Computed values

* In monomer at an A step (square microfacet) on Cu(111): RPBE (remark: the same calculation in r2SCAN+rVV10 missed its lab check on barriers) upper-terrace surface diffusion activation energy, hop mechanism 0.022 eV, ledge diffusion barrier, hopping at the foot of the step 0.108 eV, E$_a$ for step descent by hopping (initial state at the upper step edge) 0.211 eV, ESB for a descending hop (descent transition state relative to terrace transition state) 0.189 eV, E$_a$ for step descent by exchange (initial state at the upper step edge) 0.401 eV, additional step-edge barrier for exchange descent, taken as descent saddle energy minus terrace saddle energy 0.380 eV
* one adsorbed palladium atom at a step with a triangular microfacet (B type) on the (111) surface of gold: r²SCAN+rVV10 (remark: this method missed its lab check on barriers) upper-terrace surface diffusion activation energy, hop mechanism 0.078 eV, ledge diffusion barrier, hopping at the foot of the step 0.448 eV, E$_a$ for step descent by hopping (initial state at the upper step edge) 0.640 eV, ESB for a descending hop (descent transition state relative to terrace transition state) 0.448 eV, E$_a$ for step descent by exchange (initial state at the upper step edge) 0.251 eV, additional step-edge barrier for exchange descent, taken as descent saddle energy minus terrace saddle energy 0.059 eV
* Sn adatom at a close-packed Ni(100) step: RPBE (remark: the same calculation in r2SCAN+rVV10 missed its lab check on barriers) upper-terrace surface diffusion activation energy, hop mechanism 0.451 eV, ledge diffusion barrier, hopping at the foot of the step 0.272 eV, E$_a$ for step descent by hopping (initial state at the upper step edge) 0.736 eV, ESB for a descending hop (descent transition state relative to terrace transition state) 0.353 eV, E$_a$ for step descent by exchange (initial state at the upper step edge) 0.838 eV, additional step-edge barrier for exchange descent, taken as descent saddle energy minus terrace saddle energy 0.456 eV
* Fe adatom at a close-packed W(110) step: r²SCAN+rVV10 (remark: this method missed its lab check on barriers; the slab's magnetism may be an artefact) upper-terrace surface diffusion activation energy, hop mechanism 0.509 eV, ledge diffusion barrier, hopping at the foot of the step 0.587 eV, E$_a$ for step descent by hopping (initial state at the upper step edge) 1.068 eV, ESB for a descending hop (descent transition state relative to terrace transition state) 0.824 eV, E$_a$ for step descent by exchange (initial state at the upper step edge) 1.629 eV, additional step-edge barrier for exchange descent, taken as descent saddle energy minus terrace saddle energy 1.384 eV